DFT results

Within optB88-vdW, rhombohedral HfZr4N5 (R-3m, no. 166) is found to have a density of states within about 0.2 eV of the Fermi level of 0.352 states/eV per atom. Within WC, Nb2WMo (Pmm2) (at 12 GPa) is found to have a density of states within about 0.2 eV of the Fermi level of 0.548 states/eV per atom. trigonal NbWS3Se (P3m1, no. 156) (+2% biaxial strain in (0001), no Poisson relaxation) was studied in optB88-vdW, where its density of states within about 0.2 eV of the Fermi level equals 0.470 states/eV per atom. Within DFT (PBEsol), orthorhombic CoNiCu2 (Pmm2, no. 25) (uniaxial [100] strain of +2%) is found to have a density of states within about 0.2 eV of the Fermi level of 0.923 states/eV per atom, a spin polarisation near the Fermi level of -56.18 % and a largest spin moment on one atom of 1.679 μB. orthorhombic Mo7Rh (Amm2, no. 38) was studied in DFT (PBEsol), where its density of states within about 0.2 eV of the Fermi level equals 0.993 states/eV per atom. Within DFT (PBEsol), orthorhombic Ag3Cu3Sn2 (Pmm2, no. 25) (biaxially strained by +0.75% in the (100) plane) is found to have a density of states within about 0.2 eV of the Fermi level of 0.275 states/eV per atom and a mean in-plane stress, positive in tension of 1.050 GPa. Hf2Zr2C3N (R3m) (+1% uniaxial strain along [0001]) was studied in DFT (PBEsol), where its density of states within about 0.2 eV of the Fermi level equals 0.165 states/eV per atom, its energy relative to the unstrained cell equals 1.570 meV/atom and its uniaxial stress, positive in tension equals 4.258 GPa. Sb (Pm-3m) was studied in DFT (PBE), where its density of states within about 0.2 eV of the Fermi level equals 0.500 states/eV per atom and its mean Fermi velocity equals 15.62 10⁵ m/s.